ScB3N4 (Amm2), lattice fixed to that of AlB3N4 by rVV10 => average nearest-neighbor distance ⟨dNN⟩ 1.515 Å, ⟨d⟩ from the Sc site to its 3 NNs 1.753 Å
IrCo2Ni intermetallic (Pmmm), [010]–[001] shear strain: +2.4% by PBE (remark: not the ground state) => average nearest-neighbor distance ⟨dNN⟩ 2.496 Å, d_min(Ni–first shell) 2.510 Å, maximum distance from Ni to its first-shell neighbors 2.584 Å
Cd3SSeTe (P3m1), +3% biaxial strain in (0001), no Poisson relaxation by r2SCAN => average nearest-neighbor distance ⟨dNN⟩ 2.680 Å, d_min(Se–first shell) 2.691 Å, maximum distance from Se to its first-shell neighbors 2.731 Å
RbLaBi (I4/mmm), on the lattice of KLaBi by PBE => average nearest-neighbor distance ⟨dNN⟩ 3.502 Å, ⟨d⟩ from the Rb site to its 13 NNs 4.174 Å
Sc4Se3Te3, freestanding sheet by r2SCAN => average nearest-neighbor distance ⟨dNN⟩ 2.768 Å, distance between the outermost atomic planes 6.703 Å, lattice parameter along the a axis 3.992 Å, lattice constant b 6.903 Å, ⟨d⟩ from the Sc site to its 6 NNs 2.827 Å
Y3SiN4Br (P-43m), [110]–[001] shear strain: +1.5% by PBE => average nearest-neighbor distance ⟨dNN⟩ 2.117 Å, d_min(Br–first shell) 2.619 Å, maximum distance from Br to its first-shell neighbors 2.728 Å
HfSSe, freestanding sheet by LDA => average nearest-neighbor distance ⟨dNN⟩ 2.551 Å, distance between the outermost atomic planes 2.997 Å, lattice parameter along the a axis 3.619 Å, ⟨d⟩ from the Hf site to its 6 NNs 2.573 Å
AsGaSe2Te (Cm), lattice fixed to that of SbGaSe2Te by rev-vdW-DF2 => average nearest-neighbor distance ⟨dNN⟩ 2.665 Å, ⟨d⟩ from the As site to its 6 NNs 2.866 Å
WMoSe4 (tungsten molybdenum selenide), freestanding sheet, ε_biax = -1.6% in plane by PBE => average nearest-neighbor distance ⟨dNN⟩ 2.533 Å, distance between the outermost atomic planes 3.387 Å, d_min(Mo–first shell) 2.532 Å, maximum distance from Mo to its first-shell neighbors 2.536 Å
Cu2ZnSnO4 (P-3m1), -1.5% biaxial strain in the (0001) plane, other dimensions held by PBEsol => average nearest-neighbor distance ⟨dNN⟩ 1.884 Å, d_min(Zn–first shell) 2.084 Å, maximum distance from Zn to its first-shell neighbors 2.084 Å
Li2MnV3O8 (lithium manganese vanadium oxide) (R3m), lattice fixed to that of Li2MnNb3O8 by PBEsol => average nearest-neighbor distance ⟨dNN⟩ 1.985 Å, ⟨d⟩ from the V site to its 6 NNs 1.990 Å
InScO3 (indium scandium oxide) (P3m1), lattice fixed to that of YScO3 by PBE => average nearest-neighbor distance ⟨dNN⟩ 2.177 Å, ⟨d⟩ from the In site to its 7 NNs 2.345 Å
AuBr (P42/ncm), +2% uniaxial strain along [100], other dimensions held by PBE+D3(BJ) => average nearest-neighbor distance ⟨dNN⟩ 2.482 Å, d_min(Br–first shell) 2.482 Å, maximum distance from Br to its first-shell neighbors 2.482 Å
β-tridymite silica, uniaxial [1-100] strain of -3%, laterally clamped by PBEsol => average nearest-neighbor distance ⟨dNN⟩ 1.591 Å, d_min(Si–first shell) 1.587 Å, maximum distance from Si to its first-shell neighbors 1.597 Å
Al4N3As (Pmm2), lattice fixed to that of Ga4N3As by PBE => average nearest-neighbor distance ⟨dNN⟩ 2.043 Å, mean distance between the Al site and its first-shell neighbors 2.009 Å
WMo2Ni2 intermetallic (C2/m), uniaxial [100] strain of +2%, laterally clamped by PBE => average nearest-neighbor distance ⟨dNN⟩ 2.625 Å, d_min(Mo–first shell) 2.623 Å, maximum distance from Mo to its first-shell neighbors 3.052 Å